Calculated properties

SrBaO2 [P-6m2] by DFT (PBEsol) → enthalpy of formation -2.68 eV/atom
GeGa4Se7 [Pc], neutral point defect Vac_{Ga} (site 1 of 4), 48-site supercell by DFT (PBEsol) (remark: doubtful) → total magnetization of the cell 0.274 μ_B, highest spin moment of any atom 0.067 μ_B
Nb2W2CN3 [P3m1], Bi substituting for W (site 1 of 4), 8.33% Bi by hybrid DFT (HSE06) → DOS within ~0.4 eV of E_F 0.217 states/eV per atom
InNbZr2 [P4/mmm], (110) facet, 7.5 Å thin film by HSE12s+SOC → theoretical VBM–CBM gap 0.00 eV